First-principles data

| formula | space group | theory | 450 nm reflectance [%] | 550 nm reflectance [%] | 633 nm reflectance [%] | 650 nm reflectance [%] |
|---|---|---|---|---|---|---|
| ScNbGaC | P-6m2 | r2SCAN | 47 | 50 | 55 | 56 |
| CsCl-type CaTl | Pm-3m | r2SCAN | 45 | 65 | 79 | 80 |
| SrSn2 | #227 | r2SCAN | 49 | 69 | 79 | 81 |
| FeCoAl2 | #51 | r2SCAN | 43 | 51 | 51 | 50 |
| Nb5Ru10ZnB4 | #83 | r2SCAN | 57 | 56 | 56 | 56 |
| TiNiRuGa | F-43m | r2SCAN | 53 | 50 | 49 | 50 |
| Zr3Zn4Ga2 | #12 | r2SCAN | 41 | 48 | 51 | 51 |
| HfNi2Sn2 | P4/nmm | r2SCAN | 49 | 55 | 54 | 55 |
| Ta2Co2Rh | #127 | r2SCAN | 52 | 51 | 54 | 55 |
| Sr3Au9Sn2 | #71 | r2SCAN | 59 | 65 | 69 | 69 |
| Sc4Pt3Ga | #166 | r2SCAN | 28 | 39 | 52 | 55 |
| CaCu3Al5 | #63 | r2SCAN | 64 | 61 | 60 | 61 |